ordered GaSe$_{0.5}$S$_{0.5}$ [Imm2] / r²SCAN (remark: doubtful) / effective mass of electrons 0.48 m0
C1 S2 Se3 Y6 [C2/m], (010) facet, 5.8 Å film / DFT-LDA (remark: doubtful: it includes the strain energy of another functional's geometry) / surface energy per unit area 1.19 J m⁻²